Calculated properties

interstitial H near the interface of Al2O3 on cation-terminated In0.5Ga0.5As(001), 0.1 Å into the amorphous Al2O3 from interface 1, the upper cation-terminated (001) face of In0.5Ga0.5As against Al2O3, bonded to 1 O at charge +1, bonded to 1 O at charge -1 by DFT-HSE06 (remark: one site in one model; shallow levels aren't counted) -> stable charge state across the In0.5Ga0.5As band gap 1 e